crystal & space group & theory & remark & result \\
\hline
rhombohedral Cd$_4$RbAs$_3$ & R-3m, #166 & DFT (PBE) & - & net moment 0.00 μB/atom \\
tetragonal Rh$_2$GdB$_2$C & I4/mmm, #139 & r2SCAN meta-GGA & - & volume 12.4 Å³/atom \\
tetragonal TlRu$_2$Pu$_3$ & P4/mmm, #123 & DFT (PBE) & - & theoretical band gap 0.00 eV \\
orthorhombic BeV$_2$B & Amm2, #38 & r2SCAN meta-GGA & - & energy of formation -0.50 eV/atom \\
orthorhombic VLaOS$_2$ & Pnma, #62 & r2SCAN meta-GGA & - & volume 17.7 Å³/atom \\
KLiCdS2 & R3m & r2SCAN+rVV10 & - & volume 22.9 Å³/atom \\
hexagonal CdYbSi & P6$_3$/mmc, #194 & r2SCAN meta-GGA & - & net moment 0.00 μB/atom \\
cubic In$_4$SbAs$_3$ & P-43m, #215 & r2SCAN+rVV10 & - & net moment 0.00 μB/atom \\
trigonal OsNa$_2$F$_6$ & P-31m, #162 & r2SCAN+rVV10 & - & net moment 0.22 μB/atom \\
monoclinic H$_6$Si$_2$O & P2$_1$, #4 & r2SCAN+D3 & - & density 1.26 g/cm³ \\
monoclinic EuB$_2$O$_3$F$_2$ & P2$_1$, #4 & r2SCAN meta-GGA & - & density 4.60 g/cm³; energy above competing phases 114 meV/atom; cohesive energy 6.16 eV/atom \\
monoclinic BeP$_2$N$_4$ & P2$_1$/m, #11 & DFT (PBE) & - & bulk modulus 193 GPa \\
tetragonal CaSO$_4$ & P4$_2$nm, #102 & HSE06 hybrid DFT & - & theoretical band gap 6.32 eV \\
orthorhombic NaK$_2$SbS$_3$ & Cmc2$_1$, #36 & r2SCAN meta-GGA & - & volume 30.2 Å³/atom \\
BaVO3 & Pm-3m & r2SCAN+rVV10 & - & net moment 0.20 μB/atom \\
Mn6Sb2Se3 & R3m & r2SCAN+rVV10 & - & net moment 0.01 μB/atom \\
orthorhombic Au$_2$Ho & Imma, #74 & DFT (PBE) & - & density 14.19 g/cm³; energy above competing phases 110 meV/atom; states at Fermi level 0.50 per eV per atom \\
Hf3NbOs4 & I4/mmm & r2SCAN meta-GGA & - & energy of formation -0.61 eV/atom \\
SrPbMoO5 & C2/m & r2SCAN meta-GGA & - & energy of formation -2.31 eV/atom \\
rhombohedral ScLuTm$_2$O$_6$ & R3, #146 & r2SCAN meta-GGA & 4f levels left out & theoretical band gap 5.16 eV \\
WBr2Cl4 & P-1 & HSEsol & - & theoretical band gap 2.06 eV \\
orthorhombic Pt$_2$LuSi$_2$ & Cmme, #67 & r2SCAN meta-GGA & - & energy of formation -1.08 eV/atom \\
hexagonal SnCdEu & P6$_3$mc, #186 & r2SCAN meta-GGA & - & energy of formation -0.65 eV/atom \\
monoclinic Lu$_2$Se$_3$ & C2/m, #12 & r2SCAN+rVV10 & - & volume 25.5 Å³/atom \\